DFT results

clean α-Al₂O₃(0001), surface Al atom (bonded to H and 3 O; 0.5 Å above the adsorbate-free surface's top heavy atom) beside reacted SiH3(NiPr2) (split into C6H16NSi (on Al and O) and H (on Al)), θ = 0.73 nm⁻² / HSE06 ΔSCF on r²SCAN+rVV10 geometries (remark: its lab check passed, but had no case like this; other products may be lower) / Al 2p3/2 core-level shift with respect to the substrate line: -1.21 eV